Simulation summary

- low-cristobalite SiO2(101) (single-silanol coverage: 4.9 nm⁻²), band of the skeletal bend at C bonded to O and Ru (mixed with the skeletal bend at Ru bonded to seven C and O; skeletal bend at CH bonded to two C and Ru; the highest in wavenumber of 3 such; 2 modes per cell) at the reacting site before the step O-Ru(C5H5)(CO)2* + H2O → O-Ru(OH)(CO)2* + CpH (earlier: RuCpEt(CO)2 binds at O-H and loses Et as C2H6), supercell cross-section 1.6 nm²: GGA-PBEsol (remark: not checked against measurements) IR intensity per cell with the field normal to the surface 19 km/mol